First-principles data

Compound & Symmetry & System & Functional & Remark & Result \\
\hline
Y-Ru-Zn compound Y$_{3}$Ru$_{2}$Zn & P4/mmm & (101) surface plane, 12.9 Å film & r2SCAN & - & mean distance to the nearest neighbour 2.820 Å; distance between the film's outermost nuclei 11.43 Å; shortest distance between two atoms 2.647 Å \\
Ca-Y-Ag compound Ca$_{2}$YAg & P4mm & (110) surface plane, 7.7 Å film & r2SCAN & - & mean distance to the nearest neighbour 3.208 Å; distance between the film's outermost nuclei 5.460 Å; shortest distance between two atoms 2.949 Å \\
palladium selenide Pd$_{2}$Se$_{3}$ & R$\bar{3}$c & (0001) surface plane, 10.9 Å film & r2SCAN & - & mean distance to the nearest neighbour 2.542 Å; distance between the film's outermost nuclei 8.480 Å; shortest distance between two atoms 2.516 Å \\
yttrium zinc gallium germanide Y$_{3}$ZnGa$_{3}$Ge$_{2}$ & P$\bar{6}$2m & (10$\bar{1}$0) surface plane, 18.3 Å film & r2SCAN & - & mean distance to the nearest neighbour 2.719 Å; distance between the film's outermost nuclei 16.96 Å; shortest distance between two atoms 2.580 Å \\
Co-Pd compound Co$_{3}$Pd & I4/mmm & (100) surface plane, 7.2 Å film & r2SCAN & - & mean distance to the nearest neighbour 2.496 Å; distance between the film's outermost nuclei 5.696 Å; shortest distance between two atoms 2.466 Å \\
potassium cobalt chloride KCoCl$_{3}$ & - & (10$\bar{1}$0)-oriented film, about 12 Å thick (on the ordered crystal's own axes), with Na for the outermost K & PBEsol & - & mean distance to the nearest neighbour 2.512 Å; height between the outermost atoms 9.571 Å; distance from a replaced site to the nearest atom of the rest of the film 2.739 Å \\
Pt$_{3}$S$_{2}$Te$_{3}$Se & - & freestanding sheet & r2SCAN & - & mean distance to the nearest neighbour 2.501 Å; height between the outermost atoms 3.308 Å; lattice constant a 3.771 Å; lattice constant b 19.52 Å; mean distance from Se to its 3 nearest neighbours 2.543 Å; mean distance from Te to its 3 nearest neighbours 2.665 Å \\
nickel germanide Ni$_{3}$Ge$_{4}$ & C2/m & (001) surface plane, 9.3 Å film & r2SCAN & - & mean distance to the nearest neighbour 2.358 Å; distance between the film's outermost nuclei 7.516 Å; shortest distance between two atoms 2.302 Å \\
Co-In compound Co$_{2}$In$_{3}$ & P$\bar{3}$m1 & (10$\bar{1}$0) surface plane, 11.3 Å film & r2SCAN & - & mean distance to the nearest neighbour 2.573 Å; distance between the film's outermost nuclei 10.24 Å; shortest distance between two atoms 2.492 Å \\
Zn5SSe2Te2 & I-4m2 & (100) surface, 8.2 Å film & HSE06 & - & mean distance to the nearest neighbour 2.445 Å; distance between the film's outermost nuclei 6.949 Å; shortest distance between two atoms 2.297 Å \\
barium vanadium ruthenium oxide BaVRuO$_{6}$ & P312 & (11$\bar{2}$0) surface plane, 7.7 Å film & HSE06 & not the ground state & mean distance to the nearest neighbour 1.877 Å; distance between the film's outermost nuclei 8.025 Å; shortest distance between two atoms 1.618 Å \\
Rh-Cu compound Rh$_{5}$Cu & C2/m & (110) surface plane, 13.6 Å film & r2SCAN & - & mean distance to the nearest neighbour 2.595 Å; distance between the film's outermost nuclei 12.29 Å; shortest distance between two atoms 2.536 Å \\
Y-Cu-Pb compound YCuPb & - & (10$\bar{1}$0)-oriented film, about 8 Å thick, with Ag for the outermost Cu & PBEsol & - & mean distance to the nearest neighbour 2.860 Å; height between the outermost atoms 6.948 Å; distance from a replaced site to the nearest atom of the rest of the film 2.894 Å \\
barium zirconium palladium antimonide BaZrPd$_{2}$Sb$_{2}$ & P$\bar{3}$m1 & (10$\bar{1}$0) surface plane, 11.8 Å film & r2SCAN & - & mean distance to the nearest neighbour 2.811 Å; distance between the film's outermost nuclei 10.64 Å; shortest distance between two atoms 2.582 Å \\
Zr-Mo compound Zr$_{5}$Mo & P4/mmm & (110) surface plane, 9.3 Å film & r2SCAN & - & mean distance to the nearest neighbour 2.869 Å; distance between the film's outermost nuclei 7.070 Å; shortest distance between two atoms 2.738 Å \\
Mg$_{2}$STe (110) & I$\bar{4}$2d & 6.4 Å film & HSE06 & - & mean distance to the nearest neighbour 2.470 Å; distance between the film's outermost nuclei 4.988 Å; shortest distance between two atoms 2.357 Å \\
BeO (beryllium monoxide) & F$\bar{4}$3m & (110) surface plane, 13.4 Å film & HSE06 & - & mean distance to the nearest neighbour 1.607 Å; distance between the film's outermost nuclei 12.01 Å; shortest distance between two atoms 1.523 Å \\
scandium hafnium nitride ScHfN$_{2}$ & R$\bar{3}$m & (11$\bar{2}$0) surface plane, 7.9 Å film & r2SCAN & - & mean distance to the nearest neighbour 2.150 Å; distance between the film's outermost nuclei 6.184 Å; shortest distance between two atoms 2.111 Å \\
PtCuAl & F-43m & (110) surface, 6.1 Å film & r2SCAN & - & mean distance to the nearest neighbour 2.465 Å; distance between the film's outermost nuclei 4.126 Å; shortest distance between two atoms 2.451 Å \\
indium manganese fluoride InMnF$_{3}$ & Ama2 & (100) surface plane, 4.1 Å film & HSE06 & not the ground state & mean distance to the nearest neighbour 2.023 Å; distance between the film's outermost nuclei 2.414 Å; shortest distance between two atoms 1.957 Å \\
niobium gallium germanide Nb$_{4}$GaGe & P4/mcc & (101) surface plane, 8.0 Å film & r2SCAN & - & mean distance to the nearest neighbour 2.621 Å; distance between the film's outermost nuclei 6.553 Å; shortest distance between two atoms 2.567 Å \\
Ni-Au-Sn compound NiAuSn$_{3}$ & P2$_{1}$/c & (001) surface plane, 8.4 Å film & r2SCAN & - & mean distance to the nearest neighbour 2.616 Å; distance between the film's outermost nuclei 7.771 Å; shortest distance between two atoms 2.479 Å \\
copper platinum antimonide CuPtSb & Cmce & (001) surface plane, 9.7 Å film & r2SCAN & - & mean distance to the nearest neighbour 2.588 Å; distance between the film's outermost nuclei 9.437 Å; shortest distance between two atoms 2.530 Å \\
AlB2-type CrB2 & P6/mmm & (10-11) surface, 3.9 Å film & PBEsol & - & mean distance to the nearest neighbour 1.816 Å; distance between the film's outermost nuclei 2.506 Å; shortest distance between two atoms 1.676 Å \\